Simulation summary

- amorphous InGaZnO4 of low density (5.24 g/cm³), In atom (bonded to 5 O; to 4 O without the defect; 2.82 Å from the defect) at an O vacancy holding one H (charge +1; as H on metal; the missing O was bonded to 2 In and 2 Zn; nearest metals Zn at 1.7 Å, In at 2.3 Å, Zn at 2.4 Å, In at 2.8 Å and Zn at 4.3 Å): LAK on r2SCAN geometries (remark: such values missed their lab check, which had only other elements; a learned potential made the glass; includes a lasting rearrangement of the glass; the sign means little, as η is near 1) quadrupole coupling C_Q of ¹¹⁵In 228 MHz